PBE0-D3(BJ)//ωB97X-D3(BJ) gives the gas-phase dissociative ionization e⁻ + PCl2(NEt2) → PCl2 + NEt2⁺ (rearranged) + 2 e⁻ (remark: not checked against measurements) a thermodynamic threshold energy at 0 K of 8.10 eV.

RPBE on r2SCAN+rVV10 geometries predicts that one Cr atom on free-standing monolayer 1T-HfS2 with one S vacancy in the upper face (remark: the same calculation in r2SCAN+rVV10 missed its lab check) has a binding energy at the most stable site, relative to the free atom (positive = bound) of 1.98 eV, a transition-state energy relative to the isolated atom, for passage through the sheet of 0.21 eV, a most favourable site energy, adatom on the perfect sheet taken as zero of 0.10 eV and a transition-state energy for passing through the sheet, relative to an adatom on the pristine sheet of 2.28 eV.